| Crystal | Symmetry | System | Functional | Remark | Result |
|---|---|---|---|---|---|
| Rh5PtAl6 | C2/m | Ge substituting for Al (next to 6 Al, 2 Pt and 6 Rh), 1 in 18 | r2SCAN+SOC | - | density of states within about 0.4 eV of the Fermi level 0.302 states/eV per atom |
| ScRu2RhGa4 | R-3m | Sn_Ga (next to 6 Ga, 1 Rh, 4 Ru and 3 Sc), substituted fraction x = 1/16 | HSE06 | - | density of states within about 0.4 eV of the Fermi level 0.233 states/eV per atom |
| Zr3CuAl3Si2 | P31m | Zn_Al, substituted fraction x = 1/9 | r2SCAN | - | density of states within about 0.4 eV of the Fermi level 0.401 states/eV per atom |
| Sr2PdNi3Sn4 | P-4m2 | Sn_i (q = 0), simulation box of 30 atoms | r2SCAN | - | density of states within about 0.4 eV of the Fermi level 0.511 states/eV per atom |
| beta-Nb2C | P-31m | Lu_Nb, substituted fraction x = 1/18 | MVS | - | density of states within about 0.4 eV of the Fermi level 0.510 states/eV per atom |
| SrMnP | P4/nmm | O_i (q = 0), simulation box of 24 atoms | PBEsol | - | density of states within about 0.4 eV of the Fermi level 0.643 states/eV per atom; spin polarisation near the Fermi level -22.96 %; net spin moment of the cell 12.48 μB; largest spin moment on one atom 1.621 μB |
| Heusler FeCo2Ge | - | Ti_Co, substituted fraction x = 1/16 | PBEsol | doubtful | density of states within about 0.4 eV of the Fermi level 1.046 states/eV per atom; spin polarisation near the Fermi level -59.43 %; net spin moment of the cell 39.9 μB; largest spin moment on one atom 2.840 μB |
| BaPd2Bi3 | R-3m | - | LDA | - | density of states within about 0.4 eV of the Fermi level 0.405 states/eV per atom |
| Y12SiGeTe6Se4 | C2/m | - | BEEF-vdW | - | density of states within about 0.4 eV of the Fermi level 0.422 states/eV per atom |
| TaV2Si6 | C222 | - | HSEsol | - | density of states within about 0.4 eV of the Fermi level 0.290 states/eV per atom |
| PdAu2Cu2Zn2 | C2/m | - | r2SCAN | - | density of states within about 0.4 eV of the Fermi level 0.290 states/eV per atom |
| Mg2RuCoSb2 | C2/c | Ru_Sb (q = 0), simulation box of 24 atoms | HSE06 | - | density of states within about 0.4 eV of the Fermi level 0.303 states/eV per atom; spin polarisation near the Fermi level 20.28 % |
| Pt2Fe3Si2 | C2/m | - | r2SCAN | - | density of states within about 0.4 eV of the Fermi level 0.471 states/eV per atom; spin polarisation near the Fermi level -34.47 %; shear modulus (Hill average) 56.07 GPa; Young's modulus (Hill average) 152.2 GPa; largest spin moment on one atom 2.759 μB; Poisson's ratio (Hill average) 0.357 |
| Ca2Pd4InSb3 | P-4m2 | - | HSE06 | - | density of states within about 0.4 eV of the Fermi level 0.407 states/eV per atom |
| Mg2PtSn | P4/mmm | Cu_Pt, substituted fraction x = 1/8 | PBEsol | - | density of states within about 0.4 eV of the Fermi level 0.355 states/eV per atom |
| Ti3B4 | C2/m | C_B (3-fold site), substituted fraction x = 1/20 | PBEsol | - | density of states within about 0.4 eV of the Fermi level 0.387 states/eV per atom |